LAH (P-43m), +1.5% biaxial strain in the (110) plane by PBEsol => ε(0) 12
Ge$_{2}$SbScSe$_{5}$, freestanding sheet, -2% biaxial strain in its plane by WC => calculated minimum direct band gap 0.752 eV